AlCuHf [#216] by PET-OMat-S (machine-learned potential) -> wavenumber of the lowest-lying optical phonon at the Brillouin zone centre (negative if imaginary) 203.7 cm^-1